compound & symmetry & case & theory & shortest argon-titanium distance [angstrom] & shortest argon-silicon distance [angstrom] & off-center displacement of Ar from the vacancy at the nearest ideal Si site [angstrom] \\
\hline
orthorhombic titanium silicide (TiSi2) & Cmcm, No. 63 & diffusion of interstitial Ar, migration through the Si site with Ar kicking out its occupant, at the energy maximum of the 3D diffusion pathway, Ar adjacent to 3 Ti and 4 Si, off-lattice host Si & r²SCAN & 2.22 & 2.26 & 1.29 \\